{"formula": "IO6PbSc", "sg": "#149", "xc": "DFT-LDA", "conduction-band effective mass [m₀]": 0.62}